Task: estimate the GFN1-xTB (tight binding) result for Si5Ge3 [P-43m] (-1.2% biaxial strain in the (111) plane).
Answer: elastic strain energy 3.466 meV/atom and average in-plane normal stress (+ tensile, − compressive) -2.059 GPa

Task: estimate the r2SCAN result for LaYPt<sub>4</sub>Si<sub>4</sub> [P4mm].
Answer: density of states at the Fermi level 0.468 states/eV per atom

Q: What does PBE give for gray antimony (Sb) (remark: doubtful)?
A: The electronic DOS in a window of about ±0.4 eV centered on the Fermi energy is 0.144 states/eV per atom.

Task: estimate the PBE+U result for Sr<sub>2</sub>MnIn<sub>2</sub>O<sub>6</sub> [I4/mmm].
Answer: maximum spin magnetic moment on a single atom 4.000 μB